Within HSE06, the (311) surface of spinel CdFe2O4 (space group Fd-3m) (ending in half a plane of Fe over 2 O, from the bulk band edges) is found to have a conduction band minimum below the vacuum level of 2.96 eV.

Within r2SCAN, the (010) face of orthorhombic dichromium boride (outermost layer Cr, subsurface Cr2B2) is found to have a work function of 3.95 eV. In the lab, Cr2B (Fddd) shows a work function of 2.46 eV (extrapolated to 0 K from linear high-temperature dependence).